DFT results

With PBEsol ΔSCF on r2SCAN+rVV10 geometries, we obtain for an In atom (in C2H6In; bonded to 2 C, and to Cl of the surface) of reacted InMe3 (split into C2H6ClIn (with Cl from the slab, with no bond to the surface) and CH3 (on Si)) on Si(111) surface with each outermost Si atom capped by one Cl atom (coverage 0.87 × 10¹⁴ cm⁻²) (remark: not checked against measurements; other products may be lower) a core-level shift (CLS) of In 3d5/2 relative to indium coordinated by 3 C in a free trimethylindium molecule of -0.38 eV. With transition-state theory on ωB97M-V//r2SCAN+rVV10, we obtain for butanethiol adsorbed on 4H-SiC(0001), with one OH on each top Si atom (0.98 nm² cell, gas at 10 Pa) (remark: not checked against measurements; on the hexagonally stacked one of this polytype's two terraces) a log10 of the equilibrium fractional coverage of the molecular (non-dissociated) precursor state at 250 °C, ignoring its reactions of -8.4. With B3LYP-D4/C-PCM, we obtain for the aqueous cleavage of the Ga-O bond of Ga(OH)2(H2O)-OGa(OH)2(H2O) (a cluster model of Ga2O3) by H2SO4 (3 further explicit waters, etchant at 1 mol/L, its parts already together, a path on which the metal first binds the new group) (remark: this method missed its lab check; the metal has fewer neighbors than in many solids, so may react far more easily than its film; the metal may hold too few waters; ωB97M-V's barriers on metals are below measured ones; forms with a further bridge, which can be much lower, were left out) a Gibbs free energy increase at 25 °C between the two points that define the ωB97M-V barrier of 55.2 kJ mol⁻¹. Calculations on the gas-phase dissociative ionization e⁻ + HfF(NMe2)3 → Hf(NMe2)3⁺ + F + 2 e⁻ with B2GP-PLYP-D3(BJ)//ωB97X-D3(BJ) (remark: not checked against measurements) yield a reaction threshold energy from thermochemistry at 0 K of 12.27 eV. With r2SCAN, we obtain for an O atom (bonded to 1 In, 1 Ga and 1 Zn; 3.62 Å from the defect) at interstitial H (charge -1; as H on metal; nearest metals Ga at 1.6 Å, Ga at 2.3 Å, Zn at 2.6 Å, Zn at 3.1 Å and Zn at 3.3 Å) in amorphous In-Ga-Zn oxide (In:Ga:Zn = 1:3:6) (remark: not checked against measurements; a learned potential made the glass; usually not the lowest form at this charge; without the cell's charged background, about 0.2 eV higher per unit of positive charge; with the core hole its sign may differ) an initial-state O 1s core-level shift (CLS) from the mean O binding energy in the defect-free film of -0.31 eV and an initial-state O 1s core-level binding energy shift relative to the same atom in the defect-free structure of 0.03 eV. Calculations on the reaction Si-O + H2S → Si-SH + H-O of one molecule with one Si-O bond in amorphous-phase SiO2 (via the lowest-energy TS located among the bonds studied) with rev-vdW-DF2 on r2SCAN+rVV10 geometries (remark: barely checked against measurements; a learned potential made the glass; probably about 0.2 eV too low, to judge by coupled cluster on molecules) yield a reaction barrier measured from the molecule's most stable state beside the bond of 1.26 eV. With r2SCAN+rVV10, we obtain for the reaction Si-Si + NH3 → Si-NH2 + H-Si of one molecule with one Si-Si bond in amorphous SiC:H with a hydrogen content of 42 at.% (simulation cell Si40C44H60) (at one 2.21 Å bond picked as typical, with the attacked Si bonded to 1 H, 2 C and 1 Si, and the leaving Si to 3 C and 1 Si at angles of 88°, 100° and 115° to the bond, before the molecule comes) (remark: the glass is a bond-switching model) a net charge on the attacked Si by Bader partitioning of 1.71 e and a QTAIM charge of the leaving Si atom of 2.24 e. Calculations on an N atom (bonded to C and N, and to 2 Mo of the surface) of intact adsorbed benzotriazole on bare Mo(110) (coverage 0.89 per nm²) with r2SCAN ΔSCF on r2SCAN+rVV10 geometries (remark: its lab check passed, but had no case like this) yield a N 1s binding energy (referenced to the Fermi level, calibrated to one measured line) of 399.40 eV. With r2SCAN, we obtain for an O atom (bonded to 2 In and 1 Ga; 3.07 Å from the defect) at an O vacancy (charge +2; the missing O was bonded to 3 In and 1 Ga; nearest metals In at 2.4 Å, In at 2.6 Å, Ga at 2.7 Å, In at 3.0 Å and Zn at 3.6 Å) in low-density amorphous InGaZnO4 (4.75 g/cm³) (remark: such values missed their lab check; a learned potential made the glass; the structure isn't a minimum in HSE06; includes a lasting rearrangement of the glass) a NQCC C_Q for ¹⁷O of 2.78 MHz and an asymmetry parameter of the nuclear quadrupole interaction of 0.39. With ωB97M-V/SMD//B3LYP-D4, we obtain for the third transition state in the aqueous cleavage of the Si-Si bond of SiH-Si across the dimer of a nine-atom cage cut from Si(100) and capped with H (a cluster model of silicon) by OH⁻ (3 further explicit waters, etchant at 1 mol/L, associative path; at this point: H transfer) a q_IAO(central Si) of 0.70 e and an IAO charge q(Si) of the leaving atom of -0.18 e. Calculations on the band of the umbrella of CH3 bonded to Si (mixed with the umbrella of CH3 bonded to Al and Si; 2 modes per cell) at the reacting site after the step SiMe3(NMe2) → SiMe3* + NMe2* on bare AlN(10-10) (cell area 0.9 nm²) with PBEsol (remark: not checked against measurements; the product may have lower forms) yield a surface-normal component of the infrared intensity per cell of 9.1 km/mol. With HSE06-D3(BJ)//r2SCAN+rVV10, we obtain for the reaction P (second layer) + Si (top layer) → P (top layer) + Si (second layer) (direct exchange between the top two layers; the two bonded atoms swap places directly, with no adatom or vacancy to help) on clean Si(001)-2×1 (2.36 nm² cell) (remark: not checked against measurements; a bare dimer is flat rather than buckled in some state; its electronic state is in doubt) an activation barrier of 1.57 eV.